First-principles data

harmonic transition-state theory on r2SCAN+rVV10//rev-vdW-DF2 gives the loss of chlorine from Al(CH₃CH(CH₂)CH₃)2Cl* to form Al(CH₃CH(CH₂)CH₃)2* and Cl* on aluminum-terminated Ni₂Al₃(101̄1) (remark: the same calculation in rev-vdW-DF2 missed its lab check on barriers) a log10 k_fwd (s⁻¹) at 200 °C of 9.4, a log10 k_fwd (s⁻¹) at 300 °C of 9.9, a log10 k_fwd (s⁻¹) at 400 °C of 10.3, a log10 of the backward rate constant in site⁻¹ s⁻¹ at 300 °C and unit coverages of 7.5 and a log10 of the fraction of gas-phase collisions with the surface that lead to reaction at 300 °C of 0.0.

harmonic transition-state theory on RPBE//rev-vdW-DF2 predicts that the elementary step NH₂N* + * → NHN* + H* on Ir(100) has a log10 k_fwd (s⁻¹) at 200 °C of 4.7, a log10 k_fwd (s⁻¹) at 300 °C of 6.0, a log10 k_fwd (s⁻¹) at 400 °C of 7.0 and a log10 of the backward rate constant in site⁻¹ s⁻¹ at 300 °C and unit coverages of 2.5.